- N dangling bond (backed by three Ga) with O in place of the N near the interface of Al2SiO5 on GaN(0001), d = 1.2 Å into GaN, interface 2: N-polar GaN(000-1)/Al2SiO5: HSE06 hybrid DFT (remark: one site in one model; not checked against measurements) passivation reaction energy (negative if exothermic) exchanging atoms with O2 molecules and N2 molecules (Fermi level at mid-gap of GaN) -4.36 eV
- N dangling bond (backed by three Ga) with O in place of the N near the interface of SiO2 on the polar faces of Al0.25Ga0.75N, d = 1.1 Å into Al0.25Ga0.75N, interface 2: N-polar Al0.25Ga0.75N(000-1)/SiO2: r2SCAN meta-GGA (remark: one site in one model; not checked against measurements) passivation reaction energy (negative if exothermic) exchanging atoms with O2 molecules and N2 molecules (Fermi level at mid-gap of Al0.25Ga0.75N) -4.30 eV